{"formula": "reaction Ir(cod)* + O* → Ir(cyclo[CCH2CH2CHCHCH2CH2CH])* + OH* on Ir(211)", "case": "cod: 1,5-cyclooctadiene", "xc": "optB88-vdW//rev-vdW-DF2", "remark": "the same calculation in rev-vdW-DF2 missed its lab check", "E_act vs. separately adsorbed reactants [eV]": 1.21}
{"formula": "cyclo[C(CHCH)CHCHCHCHCH]_ad + O_ad → cyclo[C(CHC)CHCHCHCHCH]_ad + OH_ad on the (10-15) surface of Ru", "xc": "rev-vdW-DF2", "remark": "this method missed its lab check", "E_act vs. separately adsorbed reactants [eV]": 1.24}
{"formula": "surface step CH2CH(C)O* + O* → CHCH(C)O* + OH* on the (111) face of molybdenum", "xc": "r²SCAN+rVV10//rev-vdW-DF2", "remark": "the same calculation in rev-vdW-DF2 missed its lab check", "E_act vs. separately adsorbed reactants [eV]": 1.67}
{"formula": "surface step CH3C(O)NCH* + O* → CH3C(O)NC* + OH* on the (111) face of rhodium", "xc": "r²SCAN+rVV10//rev-vdW-DF2", "remark": "the same calculation in rev-vdW-DF2 missed its lab check; the slab's lower magnetic state isn't used", "E_act vs. separately adsorbed reactants [eV]": 1.61}